H interstitial close to the Si(001)/Al₂O₃ interface, 0.8 Å on the a-Al₂O₃ side of interface 2, the lower (001) face of Si, +1 state bonded to 1 O, -1 state bonded to 1 Si; DFT-HSE06 (remark: one site in one model; one charge is only metastable; the defect moves or rebonds away from this site; this method missed its lab check; includes rebonding); E − E_v of Si for the vertical 0 → +1 transition -0.07 eV; relaxation energy after the vertical transition from charge 0 to +1 1.37 eV; mass-weighted structural difference between the equilibrium geometries in charge states +1 and 0 4.0 amu^½ Å
V_Si near the interface of Hf₀.₅Zr₀.₅O₂/SiO₂ on Si(001), 1.7 Å into the silicon beneath its SiO₂-covered top (001) surface (interface 1), position bonded to 4 Si; DFT-HSE06 (remark: one site in one model; one charge is only metastable; includes a wider rearrangement of the stack; this method missed its lab check; includes rebonding); E − E_v of Si for the vertical -1 → 0 transition 0.47 eV; relaxation energy after the vertical transition from charge -1 to 0 0.86 eV; mass-weighted structural difference between the equilibrium geometries in charge states 0 and -1 12.7 amu^½ Å
interstitial Cl near the interface of HfO2/SiO2 on Si(001) (model 2), 1.7 Å into the amorphous SiO2 from interface 4, the lower (001) face of Si against SiO2, bonded to 1 Si at charge +1, bonded to 1 Hf + 1 Si at charge -1; DFT-HSE06 (remark: one site in one model; its rebonding leaves an atom further out short of a bond; not converged with the cell's size; this method missed its lab check); E − E_v of Si for the vertical 0 → +1 transition 0.11 eV; relaxation energy after the vertical transition from charge 0 to +1 0.15 eV; mass-weighted structural difference between the equilibrium geometries in charge states +1 and 0 2.2 amu^½ Å
missing Si atom close to the SiO₂/Si(111) heterointerface, Si side of interface 2, 1.5 Å in, site bound to 4 Si; DFT-HSE06 (remark: one site in one model; one charge is only metastable; the defect moves or rebonds away from this site; this method missed its lab check); E − E_v of Si for the vertical +2 → +1 transition -0.11 eV; relaxation energy after the vertical transition from charge +2 to +1 0.26 eV; mass-weighted structural difference between the equilibrium geometries in charge states +2 and +1 2.1 amu^½ Å
H interstitial close to the Si(001)/Si₄O₅N₂ interface, z = 0.0 Å into a-Si₄O₅N₂ (z = 0 at interface 1), nearest bonded atoms 1 Si at q = +1 and 1 Si at q = -1; DFT-HSE06 (remark: one site in one model; includes a wider rearrangement of the stack; its rebonding leaves an atom further out short of a bond; this method missed its lab check; includes rebonding); E − E_v of Si for the vertical 0 → +1 transition -0.03 eV; relaxation energy after the vertical transition from charge 0 to +1 0.45 eV; mass-weighted structural difference between the equilibrium geometries in charge states +1 and 0 4.8 amu^½ Å